First-principles data

According to r²SCAN+U+rVV10, CrOCl (Pmmn) (remark: the magnetic order is undecided) has a site magnetic moment (max.) of 2.46 μ_B, a μ0M of 0.74 T and a magnetic energy difference ΔE = E_other − EFM (lowest-energy other order) of 0.1 meV per magnetic atom.

According to DFT (r2SCAN), tetragonal SrEuTh2P4 (I-4m2, #119) (remark: the magnetic order is undecided) has a net spin moment of 0.00 μB/atom.